First-principles data

Task: estimate the DFT (r2SCAN) result for the 119Sn Mössbauer spectrum of tetragonal VPd14Sn in #123.
Answer: Sn Mössbauer isomer shift with respect to CaSnO3 or SnO2 1.37 mm/s, Sn quadrupole splitting 0.17 mm/s, main component Vzz of the EFG tensor at Sn -2.03 ×10²¹ V/m² and electric field gradient asymmetry η at the tin nucleus 0.00

Q: What does r2SCAN+rVV10 give for the 119Sn Mössbauer spectrum of PbCdSn2Br8 in P2/m?
A: The Sn Mössbauer isomer shift with respect to CaSnO3 or SnO2 is 4.23 mm/s, the Sn quadrupole splitting is 0.15 mm/s, the main component Vzz of the EFG tensor at Sn is -1.70 ×10²¹ V/m² and the electric field gradient asymmetry η at the tin nucleus is 0.71.

Task: estimate the DFT (r2SCAN) result for the 119Sn Mössbauer spectrum of NiPtCuSn in Pmmm.
Answer: Sn Mössbauer isomer shift with respect to CaSnO3 or SnO2 1.37 mm/s, Sn quadrupole splitting 0.36 mm/s, main component Vzz of the EFG tensor at Sn -4.37 ×10²¹ V/m² and electric field gradient asymmetry η at the tin nucleus 0.09

Q: What does DFT (r2SCAN) give for the 119Sn Mössbauer spectrum of hexagonal Ca3PdGa3Sn2 in #189?
A: The Sn Mössbauer isomer shift with respect to CaSnO3 or SnO2 is 2.02 mm/s, the Sn quadrupole splitting is 2.12 mm/s, the main component Vzz of the EFG tensor at Sn is -25.5 ×10²¹ V/m² and the electric field gradient asymmetry η at the tin nucleus is 0.00.

Q: What does r2SCAN+rVV10 give for the 119Sn Mössbauer spectrum of Tl2AgSn3S8 in R3m?
A: The Sn Mössbauer isomer shift with respect to CaSnO3 or SnO2 is 1.12 mm/s, the Sn quadrupole splitting is -0.31 mm/s, the main component Vzz of the EFG tensor at Sn is 3.76 ×10²¹ V/m² and the electric field gradient asymmetry η at the tin nucleus is 0.03.

Task: estimate the DFT (r2SCAN) result for the 119Sn Mössbauer spectrum of Ba5Sn2Bi in I4/mcm.
Answer: Sn Mössbauer isomer shift with respect to CaSnO3 or SnO2 1.94 mm/s, Sn quadrupole splitting -1.71 mm/s, main component Vzz of the EFG tensor at Sn 20.6 ×10²¹ V/m² and electric field gradient asymmetry η at the tin nucleus 0.17

Task: estimate the DFT (r2SCAN) result for the 119Sn Mössbauer spectrum of trigonal KNpSnBr6 in #163.
Answer: Sn Mössbauer isomer shift with respect to CaSnO3 or SnO2 4.25 mm/s, Sn quadrupole splitting -0.01 mm/s, main component Vzz of the EFG tensor at Sn 0.104 ×10²¹ V/m² and electric field gradient asymmetry η at the tin nucleus 0.00

Q: What does DFT (r2SCAN) give for the 119Sn Mössbauer spectrum of orthorhombic La4Pt3Sn in #25?
A: The Sn Mössbauer isomer shift with respect to CaSnO3 or SnO2 is 1.97 mm/s, the Sn quadrupole splitting is 0.60 mm/s, the main component Vzz of the EFG tensor at Sn is -7.18 ×10²¹ V/m² and the electric field gradient asymmetry η at the tin nucleus is 0.13.

Task: estimate the r2SCAN+rVV10 result for the 119Sn Mössbauer spectrum of monoclinic KBeSnCl5 in #15.
Answer: Sn Mössbauer isomer shift with respect to CaSnO3 or SnO2 4.38 mm/s, Sn quadrupole splitting 0.90 mm/s, main component Vzz of the EFG tensor at Sn -10.6 ×10²¹ V/m² and electric field gradient asymmetry η at the tin nucleus 0.34

Task: estimate the DFT (r2SCAN) result for the 119Sn Mössbauer spectrum of cubic Ca3Ru4Sn4 in #217.
Answer: Sn Mössbauer isomer shift with respect to CaSnO3 or SnO2 1.77 mm/s, Sn quadrupole splitting 1.66 mm/s, main component Vzz of the EFG tensor at Sn -20.1 ×10²¹ V/m² and electric field gradient asymmetry η at the tin nucleus 0.00

Task: estimate the DFT (r2SCAN) result for the 119Sn Mössbauer spectrum of rhombohedral La3Rh7Sn2 in #166.
Answer: Sn Mössbauer isomer shift with respect to CaSnO3 or SnO2 1.68 mm/s, Sn quadrupole splitting 1.29 mm/s, main component Vzz of the EFG tensor at Sn -15.6 ×10²¹ V/m² and electric field gradient asymmetry η at the tin nucleus 0.00

Task: estimate the DFT (r2SCAN) result for the 119Sn Mössbauer spectrum of tetragonal Au4Sn2BiSb in #139.
Answer: Sn Mössbauer isomer shift with respect to CaSnO3 or SnO2 2.50 mm/s, Sn quadrupole splitting -0.10 mm/s, main component Vzz of the EFG tensor at Sn 1.22 ×10²¹ V/m² and electric field gradient asymmetry η at the tin nucleus 0.00

Task: estimate the DFT (r2SCAN) result for the 119Sn Mössbauer spectrum of Mn2RuSn in I-4m2.
Answer: Sn Mössbauer isomer shift with respect to CaSnO3 or SnO2 1.39 mm/s, Sn quadrupole splitting 0.31 mm/s, main component Vzz of the EFG tensor at Sn -3.78 ×10²¹ V/m² and electric field gradient asymmetry η at the tin nucleus 0.00

Q: What does DFT (r2SCAN) give for the 119Sn Mössbauer spectrum of cubic MoFeSn in #216?
A: The Sn Mössbauer isomer shift with respect to CaSnO3 or SnO2 is 1.43 mm/s and the Sn quadrupole splitting is 0.00 mm/s.

Q: What does DFT (r2SCAN) give for the 119Sn Mössbauer spectrum of cubic MnRhCuSn in #216?
A: The Sn Mössbauer isomer shift with respect to CaSnO3 or SnO2 is 1.29 mm/s and the Sn quadrupole splitting is 0.00 mm/s.

Q: What does DFT (r2SCAN) give for the 119Sn Mössbauer spectrum of tetragonal LaIr2Sn2 in #139?
A: The Sn Mössbauer isomer shift with respect to CaSnO3 or SnO2 is 1.52 mm/s, the Sn quadrupole splitting is 0.40 mm/s, the main component Vzz of the EFG tensor at Sn is -4.79 ×10²¹ V/m² and the electric field gradient asymmetry η at the tin nucleus is 0.00.

Q: What does DFT (r2SCAN) give for the 119Sn Mössbauer spectrum of monoclinic Mg17Al11Sn in #8?
A: The Sn Mössbauer isomer shift with respect to CaSnO3 or SnO2 is 2.09 mm/s, the Sn quadrupole splitting is -0.32 mm/s, the main component Vzz of the EFG tensor at Sn is 3.83 ×10²¹ V/m² and the electric field gradient asymmetry η at the tin nucleus is 0.26.

Task: estimate the DFT (r2SCAN) result for the 119Sn Mössbauer spectrum of Sc12Ni6Sn in Im-3.
Answer: Sn Mössbauer isomer shift with respect to CaSnO3 or SnO2 1.60 mm/s and Sn quadrupole splitting 0.00 mm/s

Task: estimate the DFT (r2SCAN) result for the 119Sn Mössbauer spectrum of fluorite-type PtSn2 in #225.
Answer: Sn Mössbauer isomer shift with respect to CaSnO3 or SnO2 2.09 mm/s and Sn quadrupole splitting 0.00 mm/s

Q: What does DFT (r2SCAN) give for the 119Sn Mössbauer spectrum of rhombohedral Sc4Ru2GaSn in #166?
A: The Sn Mössbauer isomer shift with respect to CaSnO3 or SnO2 is 1.74 mm/s, the Sn quadrupole splitting is -0.05 mm/s, the main component Vzz of the EFG tensor at Sn is 0.57 ×10²¹ V/m² and the electric field gradient asymmetry η at the tin nucleus is 0.00.

Task: estimate the DFT (r2SCAN) result for the 119Sn Mössbauer spectrum of hexagonal Zr5CuSn3 in #193.
Answer: Sn Mössbauer isomer shift with respect to CaSnO3 or SnO2 1.69 mm/s, Sn quadrupole splitting -0.78 mm/s, main component Vzz of the EFG tensor at Sn 8.47 ×10²¹ V/m² and electric field gradient asymmetry η at the tin nucleus 0.83

Task: estimate the DFT (r2SCAN) result for the 119Sn Mössbauer spectrum of monoclinic CaPtGaSn in #12.
Answer: Sn Mössbauer isomer shift with respect to CaSnO3 or SnO2 1.87 mm/s, Sn quadrupole splitting -0.99 mm/s, main component Vzz of the EFG tensor at Sn 12.0 ×10²¹ V/m² and electric field gradient asymmetry η at the tin nucleus 0.03

Task: estimate the DFT (r2SCAN) result for the 119Sn Mössbauer spectrum of Hf2SnN MAX phase.
Answer: Sn Mössbauer isomer shift with respect to CaSnO3 or SnO2 1.93 mm/s, Sn quadrupole splitting 1.94 mm/s, main component Vzz of the EFG tensor at Sn -23.5 ×10²¹ V/m² and electric field gradient asymmetry η at the tin nucleus 0.00

Task: estimate the DFT (r2SCAN) result for the 119Sn Mössbauer spectrum of tetragonal Sr2Pt4SnSi3 in #115.
Answer: Sn Mössbauer isomer shift with respect to CaSnO3 or SnO2 1.64 mm/s, Sn quadrupole splitting 1.22 mm/s, main component Vzz of the EFG tensor at Sn -14.7 ×10²¹ V/m² and electric field gradient asymmetry η at the tin nucleus 0.00

Q: What does DFT (r2SCAN) give for the 119Sn Mössbauer spectrum of hexagonal La5Sn3S in #193?
A: The Sn Mössbauer isomer shift with respect to CaSnO3 or SnO2 is 1.90 mm/s, the Sn quadrupole splitting is -0.88 mm/s, the main component Vzz of the EFG tensor at Sn is 10.6 ×10²¹ V/m² and the electric field gradient asymmetry η at the tin nucleus is 0.16.

Task: estimate the DFT (r2SCAN) result for the 119Sn Mössbauer spectrum of Mg14NbSn in Amm2.
Answer: Sn Mössbauer isomer shift with respect to CaSnO3 or SnO2 2.00 mm/s, Sn quadrupole splitting 1.18 mm/s, main component Vzz of the EFG tensor at Sn -13.8 ×10²¹ V/m² and electric field gradient asymmetry η at the tin nucleus 0.42

Q: What does DFT (r2SCAN) give for the 119Sn Mössbauer spectrum of MgAgAs-type LuAuSn?
A: The Sn Mössbauer isomer shift with respect to CaSnO3 or SnO2 is 1.67 mm/s and the Sn quadrupole splitting is 0.00 mm/s.

Task: estimate the DFT (r2SCAN) result for the 119Sn Mössbauer spectrum of monoclinic Sr2HfSnO6 in #14.
Answer: Sn Mössbauer isomer shift with respect to CaSnO3 or SnO2 0.03 mm/s, Sn quadrupole splitting -0.06 mm/s, main component Vzz of the EFG tensor at Sn 0.73 ×10²¹ V/m² and electric field gradient asymmetry η at the tin nucleus 0.37

Q: What does DFT (r2SCAN) give for the 119Sn Mössbauer spectrum of orthorhombic AgCuSnSe4 in #74?
A: The Sn Mössbauer isomer shift with respect to CaSnO3 or SnO2 is 1.54 mm/s, the Sn quadrupole splitting is 0.53 mm/s, the main component Vzz of the EFG tensor at Sn is -6.32 ×10²¹ V/m² and the electric field gradient asymmetry η at the tin nucleus is 0.25.

Task: estimate the r2SCAN+rVV10 result for the 119Sn Mössbauer spectrum of trigonal NiSnCl6 in #163.
Answer: Sn Mössbauer isomer shift with respect to CaSnO3 or SnO2 0.75 mm/s, Sn quadrupole splitting -0.09 mm/s, main component Vzz of the EFG tensor at Sn 1.12 ×10²¹ V/m² and electric field gradient asymmetry η at the tin nucleus 0.00

Q: What does DFT (r2SCAN) give for the 119Sn Mössbauer spectrum of tetragonal ZnGaSn in #107?
A: The Sn Mössbauer isomer shift with respect to CaSnO3 or SnO2 is 2.75 mm/s, the Sn quadrupole splitting is -0.14 mm/s, the main component Vzz of the EFG tensor at Sn is 1.75 ×10²¹ V/m² and the electric field gradient asymmetry η at the tin nucleus is 0.00.

Q: What does DFT (r2SCAN) give for the 119Sn Mössbauer spectrum of PdSnAs in F-43m?
A: The Sn Mössbauer isomer shift with respect to CaSnO3 or SnO2 is 2.42 mm/s and the Sn quadrupole splitting is 0.00 mm/s.